{"formula": "rhombohedral Ag4 Al3", "sg": "#146", "case": "neutral hydrogen in an interstitial position, cell size N_atoms = 28", "xc": "r2SCAN+SOC", "density of states within about 0.4 eV of the Fermi level [states/eV per atom]": 0.276}
{"formula": "rhombohedral Pd4 Ti3", "sg": "#148", "xc": "HSE06 hybrid DFT", "density of states within about 0.4 eV of the Fermi level [states/eV per atom]": 0.583}
{"formula": "monoclinic Mg4 Pt5 Sn6", "sg": "#8", "case": "neutral magnesium antisite on the platinum site (site 4 of 5), cell size N_atoms = 45", "xc": "r2SCAN meta-GGA", "density of states within about 0.4 eV of the Fermi level [states/eV per atom]": 0.367}
{"formula": "rhombohedral In3 La2 Mg1 Sr2", "sg": "#160", "xc": "r2SCAN meta-GGA", "density of states within about 0.4 eV of the Fermi level [states/eV per atom]": 0.661, "energy of mixing from La4MgIn3 and Sr4MgIn3 in the R-3m structure [meV/atom]": 16.11}
{"formula": "Au2ZnGa2", "sg": "P63/mmc", "case": "Cu substituting for Au, 1 in 12", "xc": "DFT (PBEsol)", "density of states within about 0.4 eV of the Fermi level [states/eV per atom]": 0.358}
{"formula": "Sr2Ca2Zn3", "sg": "R-3m", "xc": "DFT (PBEsol)", "density of states within about 0.4 eV of the Fermi level [states/eV per atom]": 0.802}
{"formula": "purple gold (AuAl2)", "case": "substitutional tin on the gold site, 5% Sn doping", "xc": "HSE06 hybrid DFT", "density of states within about 0.4 eV of the Fermi level [states/eV per atom]": 0.252}
{"formula": "Ti4BiN2S", "sg": "P-6m2", "case": "neutral Ti-on-Bi antisite, 32-atom cell", "xc": "DFT-LDA", "density of states within about 0.4 eV of the Fermi level [states/eV per atom]": 0.581}
{"formula": "monoclinic C5 Ta2 W1 Zr2", "sg": "#8", "xc": "r2SCAN meta-GGA", "density of states within about 0.4 eV of the Fermi level [states/eV per atom]": 0.282}
{"formula": "NbMo5Pt2", "sg": "P-4m2", "xc": "rev-vdW-DF2", "density of states within about 0.4 eV of the Fermi level [states/eV per atom]": 1.060}
{"formula": "rhombohedral Cr6 La1 S8", "sg": "#148", "case": "neutral boron in an interstitial position, cell size N_atoms = 30", "xc": "DFT (PBEsol)", "density of states within about 0.4 eV of the Fermi level [states/eV per atom]": 0.457}
{"formula": "tetragonal Ag9 Al2 Sn1", "sg": "#123", "case": "neutral silver monovacancy (site 2 of 4), cell size N_atoms = 24", "xc": "DFT (PBEsol)", "density of states within about 0.4 eV of the Fermi level [states/eV per atom]": 0.315}
{"formula": "Y8SiAs4S3", "sg": "R-3m", "case": "neutral S-on-As antisite (site 1 of 2), 32-atom cell", "xc": "HSE06 hybrid DFT", "density of states within about 0.4 eV of the Fermi level [states/eV per atom]": 0.227}
{"formula": "tetragonal Sr3 Y1 Zn4", "sg": "#123", "case": "neutral zinc monovacancy (5-fold site), cell size N_atoms = 32", "xc": "optPBE-vdW", "density of states within about 0.4 eV of the Fermi level [states/eV per atom]": 0.760}
{"formula": "cubic In1 Pd3", "sg": "#221", "case": "substitutional silver on the indium site, substitution level 1/8", "xc": "DFT (PBEsol)", "density of states within about 0.4 eV of the Fermi level [states/eV per atom]": 0.809}
{"formula": "CaPtGe", "sg": "P21/c", "case": "Al substituting for Ge, 12.5% Al", "xc": "r2SCAN+SOC", "remark": "doubtful: the average over energy may be far from the value at the Fermi level itself, and can even change the other way", "density of states within about 0.4 eV of the Fermi level [states/eV per atom]": 0.266}
{"formula": "tetragonal Ge4 Ta1 Zr5", "sg": "#83", "xc": "DFT-LDA", "density of states within about 0.4 eV of the Fermi level [states/eV per atom]": 0.649}
{"formula": "monoclinic Nb1 Pt2 S1 Se2 Te3", "sg": "#8", "xc": "r2SCAN+rVV10", "density of states within about 0.4 eV of the Fermi level [states/eV per atom]": 0.525, "energy of mixing from NbPt2Se3Te3 and NbPt2S3Te3 in the Cm structure [meV/atom]": -20.24}
{"formula": "MoPd4", "sg": "R-3m", "case": "neutral Mo vacancy, 35-atom cell", "xc": "r2SCAN meta-GGA", "density of states within about 0.4 eV of the Fermi level [states/eV per atom]": 1.046}
{"formula": "Cu3Au-type Ni3Sn", "case": "substitutional hafnium on the tin site, substitution level 1/8", "xc": "AM05", "density of states within about 0.4 eV of the Fermi level [states/eV per atom]": 0.820}
{"formula": "Ba2Mg4In3Ga", "sg": "C222", "case": "Sn substituting for In (4-fold site), 1 in 9", "xc": "HSE06 hybrid DFT", "density of states within about 0.4 eV of the Fermi level [states/eV per atom]": 0.505}
{"formula": "Cu3AsSe4", "sg": "I-42m", "case": "Cr substituting for As, 1 in 4", "xc": "DFT (PBEsol)", "density of states within about 0.4 eV of the Fermi level [states/eV per atom]": 0.452, "spin polarisation near the Fermi level [%]": 7.61, "net spin moment of the cell [μB]": 1.725, "largest spin moment on one atom [μB]": 2.046}
{"formula": "hexagonal Ge3 Ti5", "sg": "#193", "xc": "OFR2", "density of states within about 0.4 eV of the Fermi level [states/eV per atom]": 0.723}
{"formula": "rhombohedral Ge1 Mn3 Ta2", "sg": "#166", "case": "neutral manganese monovacancy, cell size N_atoms = 24", "xc": "MGGAC", "density of states within about 0.4 eV of the Fermi level [states/eV per atom]": 0.815, "spin polarisation near the Fermi level [%]": 3.87, "net spin moment of the cell [μB]": 20.02, "largest spin moment on one atom [μB]": 2.772}